When the (As_{Si} + C_{Si}) complex in diamond cubic elemental silicon [Fd-3m] (global-minimum configuration found for each charge state) is calculated with DD-r2SCAN (remark: the pair may not be bound), the defect relaxation volume in charge state +1 at EF = E_VBM is -20.9 Å3, the relaxation volume ΔV_rel of the +1 charge state, Fermi energy at the conduction band edge is -23.6 Å3, the dΔE_f/dε for (001) in-plane biaxial strain (positive in tension), q = +1, εF = 0 at the VBM is 163 meV/%, the lowest slope of formation energy vs. tensile strain among defect orientations, uniaxial stress along [110], charge +1, Fermi level at the valence band maximum is 71 meV/% and the max ∂E_form/∂ε for [110] uniaxial stress, tension positive, maximum taken over orientations, charge state q = +1, εF = VBM is 82 meV/%. We ran hybrid DFT (HSE06) on Ti_Te defect in a free-standing 2H-MoTe2 monolayer (remark: a lower bound, as the guest's own compounds aren't counted; not checked against measurements) and found that its E_f(q = 0), Mo-rich, μ_Ti = μ(hcp Ti) is 1.44 eV and its E_f(q = 0), Te-rich, μ_Ti = μ(hcp Ti) is 1.94 eV. We ran r2SCAN + SOC + Boltzmann transport with a constant relaxation time on Pt5TlP [P4/mmm] (r2SCAN structure) (remark: the same calculation in r2SCAN missed its lab check on Hall coefficients for a constant mean free path; a component's sign depends on the scattering that is assumed) and found that its low-field Hall coefficient R0 for H ∥ a at T = 295 K is 5.77 ×10⁻¹⁰ m³/C, its weak-field ordinary Hall constant at 295 K for a c-axis field (positive if hole-like) is 4.54 ×10⁻¹⁰ m³/C and its direction-averaged initial slope dρ_H/dB of the ordinary Hall resistivity at 295 K (negative if electron-like) is 5.36 ×10⁻¹⁰ m³/C. When the aqueous half-reaction [Sb(OH)4(H2O)2]⁺ + 2 e⁻ ⇌ [Sb(OH)4]⁻ + 2 H2O is calculated with PBE0-D3(BJ)/SMD//B3LYP-D4 with no outer waters and a literature proton hydration energy (remark: the same calculation in ωB97M-V/SMD missed its lab check; the method's mean absolute error on like measurements is 0.38 V), the standard electrode potential relative to the standard hydrogen electrode (SHE) is 0.43 V. When a F_{i} center in cubic gallium monophosphide (defects of charge -1 at 1 × 10²⁰ cm⁻³, no scattering by free electrons or holes) is calculated with r2SCAN + T-matrix and Boltzmann transport (remark: this method missed its lab check on dopants that give free carriers; the defect's scattering is probably a little low), the average phonon-defect scattering rate at 0.5 THz is 0.010 ns⁻¹, the average phonon-defect scattering rate at 1 THz is 0.20 ns⁻¹, the average phonon-defect scattering rate at 1.5 THz is 1.6 ns⁻¹, the average phonon-defect scattering rate at 2 THz is 30 ns⁻¹ and the average phonon-defect scattering rate at 3 THz is 66 ns⁻¹. We ran scalar-relativistic CCSD(T) on the F–F pair (neutral atoms, isolated) (lowest-lying state found, measured from the free-atom dissociation limit) (remark: not checked against measurements) and found that its interatomic potential energy U(r) at r = 0.8 Å is 28.73 eV, its interatomic potential energy U(r) at r = 0.9 Å is 13.77 eV, its interatomic potential energy U(r) at r = 1 Å is 5.797 eV, its interatomic potential energy U(r) at r = 1.1 Å is 1.633 eV, its interatomic potential energy U(r) at r = 1.2 Å is -0.429 eV and its interatomic potential energy U(r) at r = 1.3 Å is -1.323 eV. When a single bromine atom on a perfect, unsupported monolayer of hexagonal BN (at the top of the permeation barrier) is calculated with HSE06-D3(BJ) on r2SCAN+rVV10 geometries (remark: bonds of the sheet break open), the net spin magnetic moment μs is 1 μB and the calculated Γ–Γ electronic gap with 72 membrane atoms per supercell is 2.43 eV. When a Ga vacancy near the interface of Al2O3 on GaN(0001) (1.6 Å into the GaN from interface 2, the N face, (000-1), of GaN against Al2O3, at a site bonded to 4 N) is calculated with hybrid DFT (HSE06) (remark: one site in one model; this method missed its lab check), the isotropic N-14 hyperfine coupling constant of the atom with the largest spin density, charge state -2 is 33.9 MHz. When the reaction pyrrole → C4H4N* + H* (by C-H scission, on the surface's metal atoms) on clean (100) surface of TiN (A = 1.16 nm² per cell) is calculated with r2SCAN+rVV10, the Bader charge of the reacting Ti atom at the transition state is 1.83 e, the Bader charge of the reacting C atom at the transition state is 0.23 e and the Bader charge of the reacting H atom at the transition state is -0.25 e. We ran DFT (PBEsol) on 4-atom Ru cluster on the Ir(111) surface (putative global minimum, unreacted with the surface) (remark: the same calculation in r2SCAN+rVV10 missed its lab check) and found that its average adatom–adatom binding energy per atom of the cluster, isolated-adatom reference (positive = attractive) is 0.76 eV, its ΔE for detaching one adatom to infinite separation on the surface is 1.11 eV, its energy per metal atom referenced to the bulk phase of the metal is 1.34 eV, its per-atom atomization energy of the supported cluster, to free atoms and the bare surface is 6.43 eV and its ΔE of fission into supported clusters of size 2 and 2 is 1.42 eV. When rhombohedral lithium metaniobate [R3c] (LiNbO3-type phase, under pure shear stress on (0001) along [-1100]) is calculated with DFT (r2SCAN), the relative change in shear-plane spacing at 18.9% shear strain is 3.1 %, the relative change in shear-plane spacing at 21% shear strain is 3.9 % and the relative change in shear-plane spacing at 24.5% shear strain is 5.3 %. When an M-phase (P21/c) HfO2 (-111) film with 5 layers of metal ions and vacuum on both sides (NH substituted for O on both faces, 4 per face per 44 Å² cell) is calculated with r2SCAN+rVV10 (remark: not checked against measurements), the mean QTAIM charge of the cations in cation plane 1 from the surface (top and bottom averaged) is 2.54 e, the mean QTAIM charge of the cations in cation plane 2 from the surface (top and bottom averaged) is 2.65 e and the mean QTAIM charge of the cations in cation plane 3 from the surface (top and bottom averaged) is 2.65 e. When the hcp Ru(0001) / 4 atomic planes of bcc Ta(110) / CsCl-type NiAl(110) junction (bottom-to-top order, 15:12:8 commensurate interface supercell (surface cells per layer), max. strain 2.5%, layer-to-layer twist of close-packed rows 4°, then 4°) is calculated with DFT (r2SCAN) (remark: an idealized interface), the vertical distance between the facing atomic planes of Ta and the Ru below it is 2.29 angstrom and the shortest Ru–Ta distance across the interface between the lower Ru and the Ta layer is 2.58 angstrom. When a Zn atom (bonded to 5 O; 3.71 Å from the defect) at an O vacancy holding two H (charge 0; as two H on metals; the missing O was bonded to 1 In, 1 Ga and 1 Zn; nearest metals Zn at 1.9 Å, Ga at 1.9 Å, In at 2.3 Å, Zn at 3.4 Å and Zn at 3.5 Å) in amorphous In-Ga-Zn oxide (In:Ga:Zn = 5:1:6) is calculated with LAK on r2SCAN geometries (remark: such values missed their lab check; a learned potential made the glass), the zinc-67 quadrupolar coupling C_Q is -15.1 MHz. When a 6-atom Bi cluster on monolayer WSe2 (unreacted with the surface) is calculated with HSE06+D3(BJ)//r2SCAN+rVV10 (remark: the same calculation in r2SCAN+rVV10 missed its lab check; the program warned about an electronic state), the energy of the heaped or upright form less the flat-lying form is -2.01 eV. We ran HSE06-D3(BJ)//r2SCAN+rVV10 on the etch step (*Ge)3Ge(OH) + HF(g) → (*Ge)2GeF(OH) + *GeH (HF breaking the Ge-Ge back bond) on slab of Ge(111) whose top-layer atoms are each capped with one H (simulation cell of 1.25 nm²) (remark: a structure isn't fully relaxed; its k-points omit Γ, so the gap may be too wide) and found that its calculated HOMO–LUMO gap of the thin slab before the step, including surface states is 1.82 eV, its pre-reaction highest occupied energy level of the slab with respect to vacuum is -4.94 eV and its slab LUMO energy vs. vacuum before the reaction step is -3.12 eV. We ran HSE06 on r2SCAN geometries on an O atom (bonded to 2 Ga and 1 Zn at 1.88 to 1.95 Å) in amorphous 2:1:1 indium-gallium-zinc oxide (defect-free quenched configuration #7) (remark: such values missed their lab check; a learned potential made the glass; the sign means little, as η is near 1) and found that its C_Q (e²qQ/h) of ¹⁷O is -3.28 MHz. When the reaction Ru(dmbd)(CO)3 → Ru(dmbd)(CO)2* + CO (Ru(dmbd)(CO)3 = tricarbonyl(2,3-dimethylbutadiene)ruthenium) at a full inhibitor layer of butylphosphonic acid (bound by BuPO3H2 + OH* → PC4H10O3* + H2O; 3.4 per nm²), less one molecule per cell, on amorphous SiO2 surface with an OH density of 4.1 nm⁻² (1.45 nm² periodic slab, gas held at 10 Pa) is calculated with transition-state theory on rev-vdW-DF2//r2SCAN+rVV10 (remark: not checked against measurements; a spectator ligand has slipped on or left its metal; from a constrained structure, not a true saddle; one patch of a glass that a learned potential made; the constraint may raise the top; the slab has a lower form; the true top may be higher; with estimated vibrations), the log10 of net reaction events per site per second at 150 °C, disregarding competing reactions is -30.3, the log10 of net reaction events per site per second at 250 °C, disregarding competing reactions is -24.7 and the log10 of net reaction events per site per second at 350 °C, disregarding competing reactions is -20.8. We ran DFT (r2SCAN) on interstitial Mg in zinc-blende CdS [F-43m] and found that its dNN(Mg–S) at q = +2 is 2.44 angstrom. When the initial uptake of MoCl5 after the inhibitor benzenethiol (100 Pa; a layer with a one-molecule gap in each cell wherever it stays) on Mo(110) (clean) vs. a-SiO2 (4.1 OH nm⁻²) (precursor supplied at 10 Pa) is calculated with transition-state theory on optB88-vdW//r2SCAN+rVV10 (no better than guessing on published processes) (remark: r2SCAN+rVV10 missed its lab check on sticking probabilities; first steps on ideal surfaces, not a film's selectivity; one patch of a glass that a learned potential made; the slab has a lower form; this approach missed its lab check on selectivity; uptake on Mo(110) may be too high; uptake on SiO2 may be too low), the base-10 logarithm of the uptake rate on Mo(110) relative to SiO2 at 250 °C is 0.0, the base-10 logarithm of the uptake rate on Mo(110) relative to SiO2 at 400 °C is 0.4 and the base-10 logarithm of the uptake rate on Mo(110) relative to SiO2 at 550 °C is 1.0. When a Ni_{i} center in rutile titanium(IV) oxide [P4_2/mnm] is calculated with DD-RSH-CAM (remark: a lower state may be missing; this method missed its lab check on levels), the zero-phonon transition energy for electron capture by the q = +3 defect is 3.03 eV, the relaxation energy for electron capture in charge state +3 is 1.18 eV, the mean phonon energy Eph for capture of an electron by the +3 charge state is 86 meV, the Huang–Rhys factor (lower bound) for electron capture in the +3 charge state is 13.8, the classical barrier for electron capture by multiphonon emission at a center of charge +3 is 0.72 eV and the photoluminescence peak energy for radiative recombination of a conduction-band electron with the defect in charge state +3 is 1.85 eV. We ran r2SCAN with semicore states on an O atom (bonded to 1 In and 2 Zn at 1.82 to 2.09 Å) in amorphous 2:1:2 indium-gallium-zinc oxide (defect-free quenched configuration #2) (remark: such values missed their lab check; a learned potential made the glass) and found that its C_Q (e²qQ/h) of ¹⁷O is 5.24 MHz. When one Nb atom on free-standing monolayer 1H-WSe2 with one Se vacancy in the upper face is calculated with HSE06+rVV10 on r2SCAN+rVV10 geometries (remark: not checked against measurements; the top is a crossing of two electronic states; from below, a trap on the path costs more to leave; assumes that the spin changes freely), the ΔE‡ for downward passage through the sheet, relative to the landing site on the upper face is 4.11 eV and the through-layer migration barrier for an atom landing on the lower face, relative to its landing site is 1.40 eV. We ran RPBE//r2SCAN+rVV10 on the etch step (*N)2(*NH)Si(CH3) + HF(g) → (*N)2SiF(CH3)···*NH2 (HF adding across the Si-N back bond (to *NH)) on β-phase Si3N4 (0001) surface functionalized with NH2 at 6.0 groups/nm² and NH at 6.0 groups/nm² (simulation cell of 1.50 nm²) (remark: r2SCAN+rVV10 missed its lab check on barriers; a higher saddle may lie on the way) and found that its energy barrier from the adsorbed reactants to the transition state is 1.71 eV, its ETS (relative to separated reactants) is 1.27 eV and its reverse barrier height is 0.19 eV.